rhombohedral EuPbS$_{2}$ (R$\bar{3}$m) was studied in MACE-MPA-0 (machine-learned potential), where its shear modulus (Hill average) equals 25.21 GPa, its Young's modulus (Hill average) equals 65.10 GPa, its elastic constant C11 equals 85.57 GPa, its elastic constant C12 equals 32.41 GPa, its elastic constant C13 equals 38.21 GPa and its elastic constant C33 equals 78.63 GPa. monoclinic MgCdCl4 (C2/m, No. 12) was studied in PBEsol+D3(BJ) (remark: doubtful: it includes the strain energy of another functional's geometry), where its formation energy equals -1.60 eV per atom. monoclinic Ba$_{4}$Cl$_{5}$F$_{3}$ (Pm) was studied in r²SCAN+rVV10, where its formation energy equals -3.45 eV per atom. A neutral vacant Ta site in cubic ZrTa$_{3}$C$_{4}$ (Pm$\bar{3}$m) (32-atom cell, from the pure elements) was studied in PBEsol, where its formation energy equals 5.21 eV.